Calculated properties

According to PET-OMat-S (machine-learned potential), monoclinic ordered Sn0.5Ge0.5Te [Pm] (+3% biaxial strain in the (001) plane) has a strain energy per atom of 12.94 meV/atom and a mean in-plane stress (negative in compression) of 1.972 GPa.
According to PBEsol+D3, monoclinic arsenic(III) telluride (As2Te3) [C2/m] (+0.8% uniaxial strain along [100]) has a strain energy per atom of 0.314 meV/atom and a uniaxial normal stress (compression negative) of 0.406 GPa.
According to MACE-MPA-0 (machine-learned potential), orthorhombic ordered Sn0.5Si0.5O2 [Cmmm] (+1.5% biaxial strain in the (010) plane) has a strain energy per atom of 9.429 meV/atom and a mean in-plane stress (negative in compression) of 9.519 GPa.
At the PET-OMat-S+D3(BJ) (machine-learned potential) level, high quartz (silicon dioxide) (-3% biaxial strain in the (0001) plane) shows a strain energy per atom of 10.73 meV/atom and a mean in-plane stress (negative in compression) of -4.098 GPa.
According to EAM (force field), rhombohedral NiAl6 [R-3m] (-3.6% biaxial strain in the (0001) plane, other dimensions held) has a strain energy per atom of 28.74 meV/atom and a mean in-plane stress (negative in compression) of -9.728 GPa.
According to CHGNet 0.3.0+D3(BJ) (machine-learned potential), monoclinic ordered Cd0.875Hg0.125S [Cm] (+1% biaxial strain in the (010) plane) has a strain energy per atom of 0.681 meV/atom and a mean in-plane stress (negative in compression) of 0.400 GPa.
According to SevenNet-0 (machine-learned potential), Sc3InN4 [C2/m] (-1% biaxial strain in the (001) plane) has a strain energy per atom of 2.504 meV/atom and a mean in-plane stress (negative in compression) of -3.513 GPa.
At the PBEsol level, Ta2NbN3 [P-6] (+1% biaxial strain in the (10-10) plane) shows a strain energy per atom of 4.174 meV/atom and a mean in-plane stress (negative in compression) of 6.098 GPa.
At the CHGNet 0.3.0 (machine-learned potential) level, orthorhombic Nb3CrN4 [Imm2] (-1% biaxial strain in the (010) plane) shows a strain energy per atom of 3.472 meV/atom and a mean in-plane stress (negative in compression) of -5.463 GPa.
According to PBE, HfSiO4 [Cmmm] (-1% biaxial strain in the (001) plane) has a strain energy per atom of 3.159 meV/atom and a mean in-plane stress (negative in compression) of -4.614 GPa.
At the GFN1-xTB (tight binding) level, hexagonal ordered W0.5Mo0.5S2 [P-6m2] (+3% biaxial strain in the (0001) plane, other dimensions held) (remark: doubtful: it relaxed to a cell whose proportions differ from the given one's by over 8%) shows a strain energy per atom of 20.05 meV/atom and a mean in-plane stress (negative in compression) of 5.849 GPa.
According to Tersoff (force field), C3Si [P3m1] (+3.6% shear strain between [0001] and [1-100]) has a strain energy per atom of 7.140 meV/atom and a shear stress of 7.199 GPa.